Calculated properties

Mg5ZnSTe5 [P3m1] | DFT (PBEsol) | elastic modulus C$_{13}$: 28.16 GPa | elastic modulus C$_{33}$: 66.71 GPa | elastic modulus C$_{44}$: 10.89 GPa | Voigt-Reuss-Hill Poisson ratio ν$_{VRH}$: 0.352 | longitudinal sound velocity v$_l$ (polycrystalline): 3.842 km/s | polycrystalline shear wave velocity: 1.837 km/s
RaSnH$_6$ [R$\bar{3}$] | DFT (r2SCAN) | elastic modulus C$_{13}$: 4.29 GPa | elastic modulus C$_{33}$: 111.8 GPa | elastic modulus C$_{44}$: 8.85 GPa | Voigt-Reuss-Hill Poisson ratio ν$_{VRH}$: 0.237 | longitudinal sound velocity v$_l$ (polycrystalline): 3.133 km/s | polycrystalline shear wave velocity: 1.840 km/s
K$_2$GeI$_4$ [I4/mmm] | DFT (r2SCAN) | elastic modulus C$_{13}$: 6.83 GPa | elastic modulus C$_{33}$: 28.77 GPa | elastic modulus C$_{44}$: 3.35 GPa | Voigt-Reuss-Hill Poisson ratio ν$_{VRH}$: 0.306 | longitudinal sound velocity v$_l$ (polycrystalline): 2.572 km/s | polycrystalline shear wave velocity: 1.361 km/s
MgAl$_2$SiO$_6$ [R$\bar{3}$] | DFT (r2SCAN) | elastic modulus C$_{13}$: 75.51 GPa | elastic modulus C$_{33}$: 467.2 GPa | elastic modulus C$_{44}$: 114.3 GPa | Voigt-Reuss-Hill Poisson ratio ν$_{VRH}$: 0.218 | longitudinal sound velocity v$_l$ (polycrystalline): 10.41 km/s | polycrystalline shear wave velocity: 6.249 km/s